{"formula": "[CaCl(H₂O)₆]⁺ in aqueous solution", "case": "pent. bipyramidal, mult. = 1", "xc": "ωB97M-V/SMD//B3LYP-D4 with no outer waters", "highest occupied molecular orbital (HOMO) energy [eV]": -9.709, "lowest unoccupied molecular orbital (LUMO) energy (state may be diffuse) [eV]": 0.358, "gas-to-solution transfer energy (continuum solvent model) [kJ mol⁻¹]": -416.4, "dipole moment relative to the centre of mass [D]": 16.66}
{"formula": "[MoCl(OH)₃(H₂O)₂]⁻ dissolved in water", "case": "S = 3/2 state in an octahedral environment", "xc": "ωB97M-V/SMD//B3LYP-D4 with no outer waters", "remark": "a structure keeps a stray imaginary mode", "highest occupied molecular orbital (HOMO) energy [eV]": -7.079, "lowest unoccupied molecular orbital (LUMO) energy (state may be diffuse) [eV]": 0.626, "gas-to-solution transfer energy (continuum solvent model) [kJ mol⁻¹]": -403.3, "dipole moment relative to the centre of mass [D]": 15.21}
{"formula": "[Ni(C₂H₃N₃)₂(H₂O)₄]²⁺ dissolved in water", "case": "octahedral, triplet, ligand bound by 2 ring N, protonated at ring N ×2; ligand, in any protonation state: 1,2,4-triazole", "xc": "ωB97M-V/SMD//B3LYP-D4 with no outer waters", "highest occupied molecular orbital (HOMO) energy [eV]": -10.458, "lowest unoccupied molecular orbital (LUMO) energy (state may be diffuse) [eV]": 0.502, "gas-to-solution transfer energy (continuum solvent model) [kJ mol⁻¹]": -778.4, "dipole moment relative to the centre of mass [D]": 5.61}
{"formula": "[Sr(C₆H₅O₇)(H₂O)₅]⁻ dissolved in water", "case": "dodecahedral, singlet, ligand bound by 1 alcohol OH and 2 carboxyl O, protonated at coordinated alcohol O; ligand, in any protonation state: citrate", "xc": "ωB97M-V/SMD//B3LYP-D4 with no outer waters", "highest occupied molecular orbital (HOMO) energy [eV]": -9.366, "lowest unoccupied molecular orbital (LUMO) energy (state may be diffuse) [eV]": 0.437, "gas-to-solution transfer energy (continuum solvent model) [kJ mol⁻¹]": -625.9, "dipole moment relative to the centre of mass [D]": 40.91}
{"formula": "[PtCl₆]²⁻ in aqueous solution", "case": "octahedral structure, 2S + 1 = 1", "xc": "ωB97M-V/SMD//B3LYP-D4 with no outer waters", "highest occupied molecular orbital (HOMO) energy [eV]": -9.540, "lowest unoccupied molecular orbital (LUMO) energy (state may be diffuse) [eV]": -0.941, "gas-to-solution transfer energy (continuum solvent model) [kJ mol⁻¹]": -676.6, "dipole moment relative to the centre of mass [D]": 0.00}
{"formula": "[Cu(C₃H₄N₂)₂(H₂O)₄]²⁺ dissolved in water", "case": "octahedral, doublet, ligand bound by 2 ring N, protonated at ring N ×2; ligand, in any protonation state: imidazole", "xc": "ωB97M-V/SMD//B3LYP-D4 with no outer waters", "highest occupied molecular orbital (HOMO) energy [eV]": -9.327, "lowest unoccupied molecular orbital (LUMO) energy (state may be diffuse) [eV]": -0.547, "gas-to-solution transfer energy (continuum solvent model) [kJ mol⁻¹]": -749.3, "dipole moment relative to the centre of mass [D]": 3.56}
{"formula": "[Ba(H₃SiO₄)(H₂O)₇]⁺ in aqueous solution", "case": "dodecahedral, singlet, ligand bound by 1 OH, protonated at O ×2 and coordinated O; ligand, in any protonation state: silicate", "xc": "ωB97M-V/SMD//B3LYP-D4 with no outer waters", "highest occupied molecular orbital (HOMO) energy [eV]": -10.383, "lowest unoccupied molecular orbital (LUMO) energy (state may be diffuse) [eV]": 0.257, "gas-to-solution transfer energy (continuum solvent model) [kJ mol⁻¹]": -373.5, "dipole moment relative to the centre of mass [D]": 17.32}
{"formula": "[HfF₂(OH)₄]²⁻ in aqueous solution", "case": "octahedral structure, 2S + 1 = 1", "xc": "ωB97M-V/SMD//B3LYP-D4 with no outer waters", "highest occupied molecular orbital (HOMO) energy [eV]": -9.946, "lowest unoccupied molecular orbital (LUMO) energy (state may be diffuse) [eV]": 0.921, "gas-to-solution transfer energy (continuum solvent model) [kJ mol⁻¹]": -897.0, "dipole moment relative to the centre of mass [D]": 4.30}
{"formula": "[Zn(C₆H₅O₂)(H₂O)₄]⁺ in aqueous solution", "case": "octahedral, singlet, ligand bound by 1 phenolic O and 1 phenolic OH, protonated at coordinated phenolic O; ligand, in any protonation state: catecholate", "xc": "ωB97M-V/SMD//B3LYP-D4 with no outer waters", "highest occupied molecular orbital (HOMO) energy [eV]": -7.800, "lowest unoccupied molecular orbital (LUMO) energy (state may be diffuse) [eV]": 0.402, "gas-to-solution transfer energy (continuum solvent model) [kJ mol⁻¹]": -342.5, "dipole moment relative to the centre of mass [D]": 14.14}
{"formula": "aqueous C6H6O7²⁻", "case": "singlet, closed by a hydrogen bond from an acidic OH to another of its oxygens, protonated at alcohol O and carboxyl O; ligand, in any protonation state: citrate", "xc": "ωB97M-V/SMD//B3LYP-D4 with no outer waters", "highest occupied molecular orbital (HOMO) energy [eV]": -9.614, "lowest unoccupied molecular orbital (LUMO) energy (state may be diffuse) [eV]": 1.037, "gas-to-solution transfer energy (continuum solvent model) [kJ mol⁻¹]": -755.1, "dipole moment relative to the centre of mass [D]": 6.22}
{"formula": "[Ta(NCS)(OH)₄(H₂O)] dissolved in water", "case": "distorted octahedral, singlet, ligand bound by 1 N; ligand, in any protonation state: thiocyanate", "xc": "ωB97M-V/SMD//B3LYP-D4 with no outer waters", "highest occupied molecular orbital (HOMO) energy [eV]": -8.915, "lowest unoccupied molecular orbital (LUMO) energy (state may be diffuse) [eV]": 0.588, "gas-to-solution transfer energy (continuum solvent model) [kJ mol⁻¹]": -127.2, "dipole moment [D]": 9.65}
{"formula": "[Co(H₂O)₆]²⁺ dissolved in water", "case": "S = 3/2 state in an octahedral environment", "xc": "ωB97M-V/SMD//B3LYP-D4 with no outer waters", "highest occupied molecular orbital (HOMO) energy [eV]": -10.672, "lowest unoccupied molecular orbital (LUMO) energy (state may be diffuse) [eV]": 0.311, "gas-to-solution transfer energy (continuum solvent model) [kJ mol⁻¹]": -928.8, "dipole moment relative to the centre of mass [D]": 8.37}
{"formula": "[Ru(NH₃)₅(OH)]⁺ in aqueous solution", "case": "octahedral structure, 2S + 1 = 1", "xc": "ωB97M-V/SMD//B3LYP-D4 with no outer waters", "highest occupied molecular orbital (HOMO) energy [eV]": -6.770, "lowest unoccupied molecular orbital (LUMO) energy (state may be diffuse) [eV]": 0.725, "gas-to-solution transfer energy (continuum solvent model) [kJ mol⁻¹]": -316.0, "dipole moment relative to the centre of mass [D]": 11.28}
{"formula": "[Co(C₆H₄O₂)(OH)(H₂O)]⁻ dissolved in water", "case": "distorted tetrahedral, quartet, ligand bound by 2 phenolic O; ligand, in any protonation state: catecholate", "xc": "ωB97M-V/SMD//B3LYP-D4 with no outer waters", "highest occupied molecular orbital (HOMO) energy [eV]": -7.076, "lowest unoccupied molecular orbital (LUMO) energy (state may be diffuse) [eV]": 0.777, "gas-to-solution transfer energy (continuum solvent model) [kJ mol⁻¹]": -306.5, "dipole moment relative to the centre of mass [D]": 5.22}
{"formula": "aqueous [Y(C2O4)(H2O)7]⁺", "case": "tricapped trigonal prismatic, singlet, ligand bound by 2 carboxyl O; ligand, in any protonation state: oxalate", "xc": "ωB97M-V/SMD//B3LYP-D4 with no outer waters", "highest occupied molecular orbital (HOMO) energy [eV]": -9.694, "lowest unoccupied molecular orbital (LUMO) energy (state may be diffuse) [eV]": 0.408, "gas-to-solution transfer energy (continuum solvent model) [kJ mol⁻¹]": -610.4, "dipole moment relative to the centre of mass [D]": 32.29}
{"formula": "aqueous [BaF(OH)(H2O)7]", "case": "distorted tricapped trigonal prismatic, singlet", "xc": "ωB97M-V/SMD//B3LYP-D4 with no outer waters", "highest occupied molecular orbital (HOMO) energy [eV]": -9.826, "lowest unoccupied molecular orbital (LUMO) energy (state may be diffuse) [eV]": 0.335, "gas-to-solution transfer energy (continuum solvent model) [kJ mol⁻¹]": -252.8, "dipole moment [D]": 19.37}
{"formula": "[TaF(OH)₅]⁻ dissolved in water", "case": "octahedral structure, 2S + 1 = 1", "xc": "ωB97M-V/SMD//B3LYP-D4 with no outer waters", "highest occupied molecular orbital (HOMO) energy [eV]": -10.463, "lowest unoccupied molecular orbital (LUMO) energy (state may be diffuse) [eV]": 0.852, "gas-to-solution transfer energy (continuum solvent model) [kJ mol⁻¹]": -308.0, "dipole moment relative to the centre of mass [D]": 6.60}
{"formula": "[Al(C₆H₅O₇)(H₂O)₃] dissolved in water", "case": "octahedral, singlet, ligand bound by 1 alcohol O and 2 carboxyl O, protonated at carboxyl O; ligand, in any protonation state: citrate", "xc": "ωB97M-V/SMD//B3LYP-D4 with no outer waters", "highest occupied molecular orbital (HOMO) energy [eV]": -9.744, "lowest unoccupied molecular orbital (LUMO) energy (state may be diffuse) [eV]": 0.502, "gas-to-solution transfer energy (continuum solvent model) [kJ mol⁻¹]": -323.4, "dipole moment [D]": 25.64}
{"formula": "aqueous [Cu(OH)2]⁻", "case": "linear, singlet", "xc": "ωB97M-V/SMD//B3LYP-D4 with no outer waters", "highest occupied molecular orbital (HOMO) energy [eV]": -8.386, "lowest unoccupied molecular orbital (LUMO) energy (state may be diffuse) [eV]": 0.893, "gas-to-solution transfer energy (continuum solvent model) [kJ mol⁻¹]": -293.4, "dipole moment relative to the centre of mass [D]": 2.63}
{"formula": "[Co(C₂H₄NO₂)₂(H₂O)₂] dissolved in water", "case": "octahedral, quartet, ligand bound by 2 amine N and 2 carboxyl O; ligand, in any protonation state: glycinate", "xc": "ωB97M-V/SMD//B3LYP-D4 with no outer waters", "highest occupied molecular orbital (HOMO) energy [eV]": -9.022, "lowest unoccupied molecular orbital (LUMO) energy (state may be diffuse) [eV]": 0.653, "gas-to-solution transfer energy (continuum solvent model) [kJ mol⁻¹]": -262.7, "dipole moment [D]": 22.04}
{"formula": "[Pb(C₃H₄N₂)(OH)(H₂O)₂]⁺ in aqueous solution", "case": "distorted seesaw, singlet, ligand bound by 1 ring N, protonated at ring N; ligand, in any protonation state: pyrazole", "xc": "ωB97M-V/SMD//B3LYP-D4 with no outer waters", "highest occupied molecular orbital (HOMO) energy [eV]": -9.745, "lowest unoccupied molecular orbital (LUMO) energy (state may be diffuse) [eV]": 0.679, "gas-to-solution transfer energy (continuum solvent model) [kJ mol⁻¹]": -295.4, "dipole moment relative to the centre of mass [D]": 5.61}
{"formula": "[MoOF₂(OH)(H₂O)₂] dissolved in water", "case": "distorted octahedral geometry, doublet spin state", "xc": "ωB97M-V/SMD//B3LYP-D4 with no outer waters", "remark": "a structure keeps a stray imaginary mode", "highest occupied molecular orbital (HOMO) energy [eV]": -9.011, "lowest unoccupied molecular orbital (LUMO) energy (state may be diffuse) [eV]": 0.071, "gas-to-solution transfer energy (continuum solvent model) [kJ mol⁻¹]": -179.5, "dipole moment [D]": 14.89}
{"formula": "aqueous [Ga(C₃H₄N₂)(H₂O)₅]³⁺ ion", "case": "octahedral, singlet, ligand bound by 1 ring N, protonated at ring N; ligand, in any protonation state: pyrazole", "xc": "ωB97M-V/SMD//B3LYP-D4 with no outer waters", "highest occupied molecular orbital (HOMO) energy [eV]": -10.309, "lowest unoccupied molecular orbital (LUMO) energy (state may be diffuse) [eV]": 0.139, "gas-to-solution transfer energy (continuum solvent model) [kJ mol⁻¹]": -1845.6, "dipole moment relative to the centre of mass [D]": 13.35}
{"formula": "aqueous [Pt(NH2OH)(H2O)3]²⁺", "case": "square planar, singlet, ligand bound by 1 amine N, protonated at O on N; ligand, in any protonation state: hydroxylamine", "xc": "ωB97M-V/SMD//B3LYP-D4 with no outer waters", "highest occupied molecular orbital (HOMO) energy [eV]": -10.201, "lowest unoccupied molecular orbital (LUMO) energy (state may be diffuse) [eV]": 0.258, "gas-to-solution transfer energy (continuum solvent model) [kJ mol⁻¹]": -955.7, "dipole moment relative to the centre of mass [D]": 4.87}
{"formula": "[Hf(C₂H₃O₂)(OH)₄(H₂O)]⁻ dissolved in water", "case": "octahedral, singlet, ligand bound by 1 carboxyl O; ligand, in any protonation state: acetate", "xc": "ωB97M-V/SMD//B3LYP-D4 with no outer waters", "highest occupied molecular orbital (HOMO) energy [eV]": -10.214, "lowest unoccupied molecular orbital (LUMO) energy (state may be diffuse) [eV]": 0.800, "gas-to-solution transfer energy (continuum solvent model) [kJ mol⁻¹]": -308.9, "dipole moment relative to the centre of mass [D]": 6.31}
{"formula": "[Au(C₂H₃N₃)(OH)(H₂O)₂]²⁺ dissolved in water", "case": "square planar, singlet, ligand bound by 1 ring N, protonated at ring N; ligand, in any protonation state: 1,2,4-triazole", "xc": "ωB97M-V/SMD//B3LYP-D4 with no outer waters", "highest occupied molecular orbital (HOMO) energy [eV]": -11.304, "lowest unoccupied molecular orbital (LUMO) energy (state may be diffuse) [eV]": -1.723, "gas-to-solution transfer energy (continuum solvent model) [kJ mol⁻¹]": -875.5, "dipole moment relative to the centre of mass [D]": 5.11}
{"formula": "[Al(H₂PO₂)(H₂O)₅]²⁺ dissolved in water", "case": "octahedral, singlet, ligand bound by 1 O; ligand, in any protonation state: hypophosphite", "xc": "ωB97M-V/SMD//B3LYP-D4 with no outer waters", "highest occupied molecular orbital (HOMO) energy [eV]": -10.837, "lowest unoccupied molecular orbital (LUMO) energy (state may be diffuse) [eV]": 0.333, "gas-to-solution transfer energy (continuum solvent model) [kJ mol⁻¹]": -959.3, "dipole moment relative to the centre of mass [D]": 14.34}
{"formula": "[Cu(C₂H₈N₂)(OH)(H₂O)₂]⁺ in aqueous solution", "case": "square pyramidal, doublet, ligand bound by 2 amine N; ligand, in any protonation state: ethylenediamine", "xc": "ωB97M-V/SMD//B3LYP-D4 with no outer waters", "highest occupied molecular orbital (HOMO) energy [eV]": -9.433, "lowest unoccupied molecular orbital (LUMO) energy (state may be diffuse) [eV]": 0.002, "gas-to-solution transfer energy (continuum solvent model) [kJ mol⁻¹]": -319.9, "dipole moment relative to the centre of mass [D]": 8.34}
{"formula": "[Bi(C₂H₆O₇P₂)(H₂O)₆]⁺ in aqueous solution", "case": "dodecahedral, singlet, ligand bound by 2 phosphoryl O, protonated at alcohol O and phosphoryl O ×2; ligand, in any protonation state: 1-hydroxyethane-1,1-diphosphonate", "xc": "ωB97M-V/SMD//B3LYP-D4 with no outer waters", "highest occupied molecular orbital (HOMO) energy [eV]": -10.071, "lowest unoccupied molecular orbital (LUMO) energy (state may be diffuse) [eV]": 0.511, "gas-to-solution transfer energy (continuum solvent model) [kJ mol⁻¹]": -537.1, "dipole moment relative to the centre of mass [D]": 28.95}
{"formula": "[Co(OH)(H₂O)₅]⁺ in aqueous solution", "case": "S = 3/2 state in an octahedral environment", "xc": "ωB97M-V/SMD//B3LYP-D4 with no outer waters", "highest occupied molecular orbital (HOMO) energy [eV]": -9.540, "lowest unoccupied molecular orbital (LUMO) energy (state may be diffuse) [eV]": 0.444, "gas-to-solution transfer energy (continuum solvent model) [kJ mol⁻¹]": -363.7, "dipole moment relative to the centre of mass [D]": 7.21}
{"formula": "aqueous [Ru(NH₂OH)₂(H₂O)₄]³⁺ ion", "case": "octahedral, doublet, ligand bound by 1 O on N and 1 amine N, protonated at O on N and amine N; ligand, in any protonation state: hydroxylamine", "xc": "ωB97M-V/SMD//B3LYP-D4 with no outer waters", "highest occupied molecular orbital (HOMO) energy [eV]": -10.354, "lowest unoccupied molecular orbital (LUMO) energy (state may be diffuse) [eV]": -1.472, "gas-to-solution transfer energy (continuum solvent model) [kJ mol⁻¹]": -1830.8, "dipole moment relative to the centre of mass [D]": 3.72}
{"formula": "C₇H₅N₂⁻ in water", "case": "singlet; ligand, in any protonation state: benzimidazole", "xc": "ωB97M-V/SMD//B3LYP-D4 with no outer waters", "highest occupied molecular orbital (HOMO) energy [eV]": -7.773, "lowest unoccupied molecular orbital (LUMO) energy (state may be diffuse) [eV]": 1.339, "gas-to-solution transfer energy (continuum solvent model) [kJ mol⁻¹]": -243.6, "dipole moment relative to the centre of mass [D]": 5.14}